First-principles data

* NbPt2Se4Te2 in Cm, +1% uniaxial strain along [010], other dimensions held: EV93 density of states within about 0.2 eV of the Fermi energy 0.476 states/eV per atom
* SrIr<sub>2</sub>P<sub>2</sub> in I4/mmm, no. 139: DFT-HSE06 density of states within about 0.2 eV of the Fermi energy 0.327 states/eV per atom
* B19 NbPt, sheared by +4.5% between the [001] and [100] axes: PBEsol+DMFT computed E<sub>gap</sub> 0.0 eV; vs experiment: unstrained NbPt (phase not stated): band gap 0 eV (a metal, no gap)
* Cd<sub>7</sub>BeS<sub>6</sub>Se<sub>2</sub> in P3m1, no. 156, biaxially strained by -1% in the (11-20) plane: MACE-MPA-0 (machine-learned potential) atomic volume 25 Å3/atom